CuPt-ordered GaP$_{0.5}$As$_{0.5}$(11$\bar{2}$0) surface (R3m, No. 160), 3.9 Å thick | DFT-PBEsol | ionization potential: 5.39 eV
SrH2, (111) film, about 10 Å thick, with Cl for the outermost H | DFT-PBE | ionization potential: 6.44 eV
InGa5Te6 (Cm), sheet, 2 layers | rev-vdW-DF2 | ionization potential: 5.08 eV
Janus PtSSe, nanosheet, layer count 2 | PBE+D3(BJ) (remark: doubtful) | ionization potential: 5.70 eV
Ga$_2$AlAs$_3$(010) surface (Imm2, No. 44), 12.2 Å thick | DFT-PBE | ionization potential: 5.08 eV
Hf2ZrSe4S2, sheet | DFT-PBE | ionization potential: 5.56 eV
ZnSiN$_2$(11$\bar{2}$0) surface (R3m, No. 160), 4.6 Å thick | DFT-PBEsol | ionization potential: 5.61 eV
Cd3ZnSe4 (Cm), (010) surface, 10.5 Å film | PBEsol+D3(BJ) | ionization potential: 5.75 eV
ordered Ga$_{0.5}$Al$_{0.5}$N(11$\bar{2}$0) surface (P3m1, No. 156), 9.4 Å thick | PBE0@PBE | ionization potential: 7.09 eV
In$_3$PAsSb(100) surface (Imm2, No. 44), 8.9 Å thick | DFT-PBE | ionization potential: 4.69 eV
MgS, (001)-oriented film, ca. 10 Å thick, outermost magnesium exchanged for tin | HSE06@PBE | ionization potential: 4.74 eV
ordered Ga$_{0.8}$Al$_{0.2}$As(11$\bar{2}$0) surface (Cm, No. 8), 6.0 Å thick | MS2 | ionization potential: 5.29 eV
Cd$_2$SbPS$_6$, nanosheet | RPBE (remark: doubtful) | ionization potential: 6.05 eV
SnSi2Ge3 (Imm2), (010) surface, 12.0 Å film, hydrogen-capped | DFT (LDA) | ionization potential: 4.27 eV
alpha-quartz SiO2 (P3121), (10-10) surface, 10.0 Å film | DFT-r2SCAN | ionization potential: 8.40 eV [observed: SiO2 (amorphous): ionisation energy = 9.4 eV]
MoSeTe, nanosheet | DFT-PBEsol (remark: doubtful) | ionization potential: 4.84 eV